Calculated properties

PET-OMat-S (machine-learned potential) predicts that AuCu4Pd (F-43m) has a V/N of 13.4 Å³/atom.

PBEsol+DMFT predicts that W3V (P4/mmm) has a largest persistent d-electron local moment in the paramagnet of 0.112 Bohr magnetons, a largest equal-time local magnetic moment of any d shell of 1.781 Bohr magnetons and a quasiparticle mass enhancement factor m*/mb of 1.066.

r2SCAN predicts that BaSbO3 (R-3) (in the unit cell of BaBiO3) has a lowest q = 0 optical phonon frequency ν_opt (minus sign if imaginary) of -63.74 cm⁻¹.

r2SCAN predicts that MgPb3SnS5 (R3m) (-1.2% [0001] uniaxial strain) (remark: without LO-TO splitting) has a highest Γ-point phonon frequency of 282 cm⁻¹.